First-principles data

Ba$_2$YMoO$_6$ (Fm$\bar{3}$m) | DFT (r2SCAN) | calculated band gap 0.0 eV
Cr$_8$Ru$_5$, slab cut parallel to the (10$\bar{1}$1) plane, about 8 Å thick, with Ta for the outermost Cr | hybrid DFT (HSE06) | calculated band gap 0.0 eV
Nb (Cccm) | HSE12s+SOC | calculated band gap 0.0 eV [experiment: Nb (Im-3m): band gap 0 eV (a metal, no gap)]
TaNb2W2Mo (Cmmm) | hybrid DFT (HSE06) | calculated band gap 0.0 eV
ZnCdHg$_3$S$_2$Te$_3$ (Pm) | hybrid DFT (HSE06) | calculated band gap 0.0 eV
Sr2CuSi2O7 (P-421m) | hybrid DFT (HSE06) | calculated band gap 3.7 eV
HfTaN2 (P-3m1), (10-10) surface, 5.2 Å film | DFT (r2SCAN) | calculated band gap 0.0 eV
Ta$_5$Ru$_3$ (P4/mmm), (110) face, 4.5 Å film | HISS | calculated band gap 0.0 eV
IrRhPd (P-3m1), (10-11) surface, 9.2 Å film | hybrid DFT (HSE06) | calculated band gap 0.0 eV
Al$_8$As$_3$PSb$_4$ (R$\bar{3}$m) | DFT (PBEsol) | calculated band gap 0.0 eV
In$_2$Ga$_3$As$_4$Sb (Imm2) | DFT (r2SCAN) | calculated band gap 0.3 eV
TiMoCo3Pt3 (P-4m2) | DFT (PBEsol) | calculated band gap 0.0 eV
IrBiS (Pca2$_1$), (100) face, 9.2 Å film | hybrid DFT (HSE06) | calculated band gap 0.4 eV
BeCdSe2 (Pna21), (010) surface, 11.9 Å film | TASK | calculated band gap 3.6 eV
Rb$_2$SrSnTe$_4$ (I$\bar{4}$2m), (001) face, 11.9 Å film | DFT (r2SCAN) | calculated band gap 1.2 eV
SrCoGe2 (R-3m), (11-20) surface, 6.0 Å film | vdW-DF-cx | calculated band gap 0.0 eV